Computed values

r2SCAN predicts that AsNbO4 (space group Cmc2_1) (remark: doubtful) has a direction-averaged hole mass mh (harmonic mean) of 2.366 m₀. r2SCAN predicts that Co2GaGe (space group Fm-3m) ((001) in-plane biaxial strain of +4.5%) has a mean atomic volume of 12.4 Å³ per atom. PET-OMAD-S (machine-learned potential) predicts that Mg2Hf2Zr (space group I4/mmm) has a minimum optical phonon frequency ω_min at the Γ point (imaginary modes negative) of 68.68 1/cm. r2SCAN predicts that In7P2As2Sb3 (space group R3m) has a minimum optical phonon frequency ω_min at the Γ point (imaginary modes negative) of 22.92 1/cm. r2SCAN gives Fr2CaCl4 (space group I4/mmm) a minimum optical phonon frequency ω_min at the Γ point (imaginary modes negative) of 31.52 1/cm. LDA gives TaCo2P2 (space group P-3m1) (keeping the ZrCo2P2 lattice) a calculated energy gap of 0.00 eV. GFN1-xTB (tight binding) predicts that SnSi5C6 (space group P31m) has a me* of 0.61 m₀. LDA predicts that Ca2RhNiZn (space group Imm2) (3 GPa) has a density of states within about 0.2 eV of the Fermi energy of 0.437 states/eV per atom.